DFT results

tetragonal barium scandium tantalum oxide Ba2ScTaO6 in No. 123 (biaxially strained by -1.2% in the (001) plane) was studied in DFT-PBE (remark: without LO-TO splitting), where its maximum zone-center phonon frequency (no LO-TO splitting) equals 707 cm^-1.
monoclinic cadmium mercury bromide CdHgBr4 in No. 12 was studied in PBE+D3(BJ) (remark: without LO-TO splitting), where its maximum zone-center phonon frequency (no LO-TO splitting) equals 151 cm^-1.
tetragonal CdMnBi2 intermetallic in No. 129 was studied in PW91 (remark: without LO-TO splitting), where its maximum zone-center phonon frequency (no LO-TO splitting) equals 148 cm^-1.
Within MACE-MPA-0 (machine-learned potential), tetragonal magnesium zirconium tin oxide Mg2ZrSnO6 in No. 123 (remark: without LO-TO splitting) is found to have a maximum zone-center phonon frequency (no LO-TO splitting) of 816 cm^-1.